First-principles data

Within DFT-r2SCAN, H₉Mg₂Ni₆Re (space group P3̄1m, #162) is found to have a net magnetic moment μ of 0.00 μB/atom.